C diffusion along the Σ11 (332)[1-10] symmetric tilt grain boundary in bcc Mo; RPBE (remark: the same calculation in r2SCAN missed its lab check); segregation energy from its most stable site in bulk Mo (negative if bound) -1.98 eV